First-principles data

Within r²SCAN, La2ZnAl7 [P-4m2, tetragonal] is found to have a DOS at the Fermi level of 0.46 per eV per atom.
Within r²SCAN, NiCo2MnTe6 [R3, rhombohedral] is found to have a DOS at the Fermi level of 0.37 per eV per atom.